Task: estimate the HSE06 result for CsDyO₂ in P6₃/mmc, #194 (remark: 4f levels left out).
Answer: calculated band gap 4.20 eV

Task: estimate the r²SCAN result for the AsAuO₄ (1 1 1̄) surface in C2/c, #15.
Answer: ionization energy 7.88 eV